Simulation summary

Sc2RhIr4AlB2 [P2/m]
functional: DFT-r2SCAN
magnetic moment: 0.00 μB per atom